First-principles data

[r²SCAN] Cr2VS4 (C2/m): cell volume per atom = 16.8 Å3/atom
[r²SCAN] Ba₂AgScO₄ (P4/mmm, No. 123): cell volume per atom = 17.9 Å3/atom